Q: What does Boltzmann equation in r²SCAN give for MgCd2ZnSb4 (P21) (temperature: 300)?
A: The mean lattice thermal conductivity at 300 K by the Boltzmann equation in r2SCAN is 1.18 W/(m K), the lattice thermal conductivity in its worst direction at 300 K by the Boltzmann equation in r2SCAN is 1.03 W/(m K), the ratio of the best direction's lattice thermal conductivity to the worst's at 300 K by the Boltzmann equation in r2SCAN is 1.27, the mean width of the phonons, as a share of their frequency, at 300 K by the Boltzmann equation in r2SCAN is 4.04 % and the share of the lattice thermal conductivity that is tunnelling between modes at 300 K by the Boltzmann equation in r2SCAN is 10.54 %.